Calculated properties

Compound & Symmetry & Functional & Result & experiment \\
\hline
CsNaAgSeCl & Cmc2_1, orthorhombic & r2SCAN+rVV10 & density ρ 4.30 g/cm^3; cohesive energy of the solid 3.12 eV per atom & - \\
CsScS2 & C2/c & DFT-r2SCAN & shear modulus 11 GPa; elastic modulus (E) 28 GPa & - \\
Cd2Al4Cr3Te12 & P-3m1, trigonal & r2SCAN+rVV10 & formation enthalpy -0.46 eV per atom & - \\
Sb2Te3 & C2/m, monoclinic & r2SCAN+D4 & formation enthalpy -0.12 eV per atom & Sb2Te3 (rhombohedral, R-3m): formation enthalpy -56.5 kJ/mol (298 K) \\
NiPt6Zn2 & I4/mmm & DFT-r2SCAN & density ρ 17.55 g/cm^3; signed distance to the hull of all other phases (positive above) 12 meV/atom; cohesive energy of the solid 4.96 eV per atom; DOS at E_F 0.46 per eV per atom & - \\
Li14MnN5 & Cmmm & DFT-r2SCAN & average volume per atom 11.0 Å^3/atom & - \\
BaB6O10 & P2_13, cubic & DFT-r2SCAN & average volume per atom 12.0 Å^3/atom & - \\
Mg3Al14O24 & Cm, monoclinic & G0W0@r2SCAN & theoretical smallest direct gap from G0W0 with spin-orbit coupling 8.15 eV; theoretical minimum direct gap minus fundamental gap from G0W0 with spin-orbit coupling 0.15 eV & - \\